Calculated properties

We ran r2SCAN on the tin–boron complex (Sn_Ga–B_Ga) in α-gallium nitride (charge +1, C1 symmetry, local vibrational mode: the 7th highest of 7, in a phonon gap) and found that its fractional contribution of the defect's boron atom to the kinetic energy of the mode is 0.22, its squared amplitude of the normalised mass-weighted eigenvector on one N atom at a distance of 1.70 Å from the defect B is 0.21, its squared amplitude of the normalised mass-weighted eigenvector on one N atom at a distance of 1.67 Å from the defect B is 0.16, its squared amplitude of the normalised mass-weighted eigenvector on one N atom at a distance of 1.65 Å from the defect B is 0.11, its squared amplitude of the normalised mass-weighted eigenvector on one N atom at a distance of 1.63 Å from the defect B is 0.11 and its angle between the c axis and the displacement of the defect B atom is 31 °.

We ran r2SCAN on interstitial C in 3C-SiC (F-43m) (3C polytype, charge +2, D2d symmetry, local vibrational mode: the 2nd highest of 2, an asymmetric Si-C-Si stretch, degenerate, in a phonon gap) and found that its fractional contribution of the defect's carbon atom to the kinetic energy of the mode is 0.29, its fraction of the mode's kinetic energy on a Si atom 1.87 Å from the defect's C atom is 0.10, its fraction of the mode's kinetic energy on a Si atom 1.88 Å from the defect's C atom is 0.10, its modal KE fraction (nearby C, higher value of 2) is 0.08, its squared amplitude of the normalized mass-weighted eigenvector on a nearby C atom (smaller value of 2 such atoms) is 0.08 and its tilt of the defect C atom's oscillation direction away from ⟨110⟩ is 1 °.